Calculated properties

amorphous mixed oxide of indium, gallium and zinc in the atomic proportions 1:4:1, O atom (bonded to 2 Ga and 1 Zn; 3.83 Å from the defect) at interstitial H (charge +1; as a hydroxyl; nearest metals Ga at 2.3 Å, Zn at 2.4 Å, Zn at 2.4 Å, Ga at 2.7 Å and Ga at 3.0 Å) / r2SCAN (remark: not checked against measurements; a learned potential made the glass; without the cell's charged background, about 0.2 eV higher per unit of positive charge; with the core hole its sign may differ) / initial-state contribution to the O 1s binding energy shift from the average over O atoms in the defect-free film: 0.04 eV / initial-state chemical shift of the O 1s XPS binding energy from the same atom's defect-free value: 0.03 eV
amorphous mixed oxide of indium, gallium and zinc in the atomic proportions 2:3:1, O atom (neighbours Ga at 1.90 Å (which has 5 O), Ga at 1.98 Å (4 O), In at 2.11 Å (5 O), Zn at 2.20 Å (5 O); 2.47 Å from the defect) at an O vacancy (charge 0; the missing O was bonded to 2 In and 2 Ga; nearest metals Ga at 1.6 Å, In at 1.8 Å, In at 2.5 Å, Ga at 2.8 Å and Zn at 2.9 Å) / r2SCAN (remark: not checked against measurements; a learned potential made the glass; with the core hole its sign may differ) / initial-state contribution to the O 1s binding energy shift from the average over O atoms in the defect-free film: 0.60 eV / initial-state chemical shift of the O 1s XPS binding energy from the same atom's defect-free value: 0.64 eV
amorphous In-Zn-O with In:Zn = 2:1, O atom (bonded to 3 In and 1 Zn; 3.21 Å from the defect) at interstitial H (charge -1; as H on metal; nearest metals In at 1.7 Å, Zn at 1.8 Å, In at 2.1 Å, In at 3.3 Å and In at 3.4 Å) / r2SCAN (remark: not checked against measurements; a learned potential made the glass; usually not the lowest form at this charge; without the cell's charged background, about 0.2 eV higher per unit of positive charge; with the core hole its sign may differ) / initial-state contribution to the O 1s binding energy shift from the average over O atoms in the defect-free film: 0.15 eV / initial-state chemical shift of the O 1s XPS binding energy from the same atom's defect-free value: -0.04 eV
amorphous InGaZnO4, O atom (bonded to 1 In and 2 Ga; 3.08 Å from the defect) at an O vacancy with one H 2.4 Å away (charge -1; as H on metal; the missing O was bonded to 3 In and 1 Ga; the metals nearest to the vacant site are Ga at 1.4 Å, In at 1.9 Å, In at 2.1 Å, In at 2.5 Å and Ga at 3.4 Å) / r2SCAN (remark: not checked against measurements; a learned potential made the glass; it may ionize in a larger cell; metals trap two of the electrons, and in HSE06 such forms are almost never as stable as charge +1; without the cell's charged background, about 0.2 eV higher per unit of positive charge; with the core hole its sign may differ) / initial-state contribution to the O 1s binding energy shift from the average over O atoms in the defect-free film: 0.18 eV / initial-state chemical shift of the O 1s XPS binding energy from the same atom's defect-free value: -0.07 eV
amorphous Ga-Zn-O with Ga:Zn = 2:1, O atom (bonded to 3 Ga; 2.80 Å from the defect) at an O vacancy (charge +2; the missing O was bonded to 2 Ga and 1 Zn; nearest metals Zn at 2.2 Å, Ga at 2.9 Å, Ga at 3.4 Å, Ga at 3.4 Å and Zn at 3.4 Å) / r2SCAN (remark: not checked against measurements; a learned potential made the glass; includes a lasting rearrangement of the glass; without the cell's charged background, about 0.2 eV higher per unit of positive charge; with the core hole its sign may differ) / initial-state contribution to the O 1s binding energy shift from the average over O atoms in the defect-free film: -0.28 eV / initial-state chemical shift of the O 1s XPS binding energy from the same atom's defect-free value: -0.61 eV
amorphous In-Ga-O with In:Ga = 2:1, O atom (bonded to 4 In; to 3 In without the defect; 2.53 Å from the defect) at an O vacancy (charge +2; the missing O was bonded to 2 In and 1 Ga; nearest metals Ga at 1.9 Å, In at 2.5 Å, In at 2.8 Å, In at 3.2 Å and In at 3.6 Å) / r2SCAN (remark: not checked against measurements; a learned potential made the glass; includes a lasting rearrangement of the glass; without the cell's charged background, about 0.2 eV higher per unit of positive charge; with the core hole its sign may differ) / initial-state contribution to the O 1s binding energy shift from the average over O atoms in the defect-free film: 0.21 eV / initial-state chemical shift of the O 1s XPS binding energy from the same atom's defect-free value: 0.30 eV
amorphous Ga-Zn-O with Ga:Zn = 5:1, O atom (bonded to 2 Ga and 1 Zn; 3.18 Å from the defect) at interstitial H (charge +1; as a hydroxyl; nearest metals Ga at 2.4 Å, Ga at 2.5 Å, Ga at 2.7 Å, Ga at 3.1 Å and Ga at 3.4 Å) / r2SCAN (remark: not checked against measurements; a learned potential made the glass; includes a lasting rearrangement of the glass; without the cell's charged background, about 0.2 eV higher per unit of positive charge; with the core hole its sign may differ) / initial-state contribution to the O 1s binding energy shift from the average over O atoms in the defect-free film: 0.29 eV / initial-state chemical shift of the O 1s XPS binding energy from the same atom's defect-free value: 0.03 eV
amorphous Ga-Zn oxide (Ga:Zn = 1:2), O atom (bonded to 2 Ga and 1 Zn; 3.15 Å from the defect) at an O vacancy (charge 0; the missing O was bonded to 1 Ga and 2 Zn; nearest metals Zn at 1.3 Å, Ga at 1.6 Å, Zn at 1.7 Å, Zn at 3.4 Å and Ga at 3.5 Å) / r2SCAN (remark: not checked against measurements; a learned potential made the glass; with the core hole its sign may differ) / initial-state contribution to the O 1s binding energy shift from the average over O atoms in the defect-free film: 0.03 eV / initial-state chemical shift of the O 1s XPS binding energy from the same atom's defect-free value: 0.07 eV
amorphous Ga-Zn-O with Ga:Zn = 1:1, O atom (bonded to 3 Ga and 1 Zn; to 3 Ga without the defect; 2.64 Å from the defect) at an O vacancy holding two H (charge +2; as one H on metal and a hydroxyl; the missing O was bonded to 2 Ga and 1 Zn; nearest metals Zn at 1.7 Å, Ga at 1.8 Å, Ga at 3.0 Å, Ga at 3.1 Å and Ga at 3.6 Å) / r2SCAN (remark: not checked against measurements; a learned potential made the glass; includes a lasting rearrangement of the glass; without the cell's charged background, about 0.2 eV higher per unit of positive charge; with the core hole its sign may differ) / initial-state contribution to the O 1s binding energy shift from the average over O atoms in the defect-free film: 1.51 eV / initial-state chemical shift of the O 1s XPS binding energy from the same atom's defect-free value: 0.77 eV
amorphous In-Zn-O with In:Zn = 1:2, O atom (bonded to 2 In and 2 Zn; 3.92 Å from the defect) at interstitial H (charge +1; as a hydroxyl; nearest metals Zn at 2.2 Å, Zn at 2.5 Å, In at 2.6 Å, In at 2.6 Å and In at 2.8 Å) / r2SCAN (remark: not checked against measurements; a learned potential made the glass; without the cell's charged background, about 0.2 eV higher per unit of positive charge; with the core hole its sign may differ) / initial-state contribution to the O 1s binding energy shift from the average over O atoms in the defect-free film: -0.04 eV / initial-state chemical shift of the O 1s XPS binding energy from the same atom's defect-free value: 0.11 eV
amorphous mixed oxide of indium, gallium and zinc in the atomic proportions 10:1:1, O atom (bonded to 1 In, 1 Ga and 1 Zn; to 2 In and 1 Ga without the defect; 2.85 Å from the defect) at interstitial H (charge -1; as a hydroxyl; nearest metals Ga at 2.5 Å, In at 2.7 Å, In at 2.9 Å, In at 2.9 Å and In at 2.9 Å) / r2SCAN (remark: not checked against measurements; a learned potential made the glass; metals trap two of the electrons, and in HSE06 such forms are almost never as stable as charge +1; without the cell's charged background, about 0.2 eV higher per unit of positive charge; with the core hole its sign may differ) / initial-state contribution to the O 1s binding energy shift from the average over O atoms in the defect-free film: -0.35 eV / initial-state chemical shift of the O 1s XPS binding energy from the same atom's defect-free value: -0.24 eV